[G₀W₀@r2SCAN, before the exciton] AsCaNaO4 (space group Pnma): theoretical G₀W₀ quasiparticle gap (excitonic effects neglected) = 7.10 eV
[G₀W₀@r2SCAN, before the exciton] rocksalt strontium oxide: theoretical G₀W₀ quasiparticle gap (excitonic effects neglected) = 5.61 eV
[G₀W₀@r2SCAN, before the exciton] alpha-titanium nitride bromide (space group Pmmn): theoretical G₀W₀ quasiparticle gap (excitonic effects neglected) = 1.52 eV
[G₀W₀@r2SCAN, before the exciton] lanthanum iodide (LaI3) (space group Cmcm): theoretical G₀W₀ quasiparticle gap (excitonic effects neglected) = 3.70 eV
[G₀W₀@r2SCAN, before the exciton] Ba2ZnB6O12 (space group R-3): theoretical G₀W₀ quasiparticle gap (excitonic effects neglected) = 7.91 eV
[G₀W₀@r2SCAN, before the exciton] zinc metaphosphate (ZnP2O6) (space group P1): theoretical G₀W₀ quasiparticle gap (excitonic effects neglected) = 8.83 eV
[G₀W₀@r2SCAN, before the exciton] Ca2O8Ti3 (space group C2/m): theoretical G₀W₀ quasiparticle gap (excitonic effects neglected) = 4.89 eV
[G₀W₀@r2SCAN, before the exciton] calcium hexafluorosilicate (CaSiF6) (space group R-3): theoretical G₀W₀ quasiparticle gap (excitonic effects neglected) = 13.08 eV
[G₀W₀@r2SCAN, before the exciton] sodium peroxide (Na2O2) (space group Immm): theoretical G₀W₀ quasiparticle gap (excitonic effects neglected) = 5.93 eV
[G₀W₀@r2SCAN, before the exciton] BrH3Sr2 (space group P-3m1): theoretical G₀W₀ quasiparticle gap (excitonic effects neglected) = 4.08 eV
[G₀W₀@r2SCAN, before the exciton] low-temperature GaLiO6Si2 clinopyroxene: theoretical G₀W₀ quasiparticle gap (excitonic effects neglected) = 8.03 eV
[G₀W₀@r2SCAN, before the exciton] CsRbS (space group P4/nmm): theoretical G₀W₀ quasiparticle gap (excitonic effects neglected) = 3.89 eV
[G₀W₀@r2SCAN, before the exciton] BeMoN4Zn2 (space group I-4): theoretical G₀W₀ quasiparticle gap (excitonic effects neglected) = 3.04 eV
[G₀W₀@r2SCAN, before the exciton] AgScSeS (space group R3m): theoretical G₀W₀ quasiparticle gap (excitonic effects neglected) = 2.33 eV
[G₀W₀@r2SCAN, before the exciton] YTh2SiN5 (space group Pna21): theoretical G₀W₀ quasiparticle gap (excitonic effects neglected) = 2.98 eV
[G₀W₀@r2SCAN, before the exciton] NaP2ScSe6 (space group P-31c): theoretical G₀W₀ quasiparticle gap (excitonic effects neglected) = 3.59 eV